DFT results

Compound & Case & Method & Remark & Nuclear quadrupole coupling constant C_Q of ⁷¹Ga [MHz] \\
\hline
a-InGaZnO$_4$ (cooling rate 3 K/ps) & Ga atom (bonded to 5 O; 3.98 Å from the defect) at interstitial H (charge -1; as H on metal; nearest metals Zn at 1.8 Å, In at 1.9 Å, Zn at 2.5 Å, In at 3.4 Å and Zn at 3.5 Å) & HSE06 on r²SCAN geometries & such values missed their lab check; a learned potential made the glass; usually not the lowest form at this charge; includes a lasting rearrangement of the glass & 13.3 \\
glassy Ga$_2$O$_3$ & Ga atom (bonded to 4 O; 3.52 Å from the defect) at an O vacancy holding one H (charge +1; as H on metal; the missing O was bonded to 3 Ga; nearest metals Ga at 1.8 Å, Ga at 2.0 Å, Ga at 2.9 Å, Ga at 3.0 Å and Ga at 3.4 Å) & LAK on r²SCAN geometries & such values missed their lab check; a learned potential made the glass & -12.8 \\